{"compound": "ordered ZnTe0.25Se0.75", "space_group": "Pm-3m", "method": "PET-OMat-S (machine-learned potential)", "bulk modulus [GPa]": 52}
{"compound": "Si5C3Sn2", "space_group": "Imm2", "method": "SevenNet-l3i5 (machine-learned potential)", "bulk modulus [GPa]": 58}